r2SCAN with HSE06 band edges run on Ba3As2P4O16 (space group #15), Tm(Ba) center, 4e (0, 0.03, 0.25), under optimal growth conditions for forming this defect finished: formation energy E_f of the defect with charge +1 for a Fermi level at the top of the valence band = -1.87 eV, formation energy E_f of the defect with charge 0 for a Fermi level at the top of the valence band = 2.22 eV, formation energy E_f of the defect with charge -2 for a Fermi level at the top of the valence band = 9.99 eV, formation energy E_f of the defect with charge -3 for a Fermi level at the top of the valence band = 14.10 eV
r2SCAN with HSE06 band edges run on chalcopyrite BeSiN2 (space group I-42d), O on N's site, in the growth that favours it most finished: formation energy E_f of the defect with charge +1 for a Fermi level at the top of the valence band = -2.32 eV, formation energy E_f of the defect with charge 0 for a Fermi level at the top of the valence band = 2.48 eV